First-principles data

body-centered cubic gold, (111)-oriented surface, film thickness 13.1 Å by PET-OMat-S (machine-learned potential) -> γ_surf 0.9 J/m^2; vs lab value: Au (Fm-3m): mean surface energy 1.37 J/m² (measurement temperature uncertain)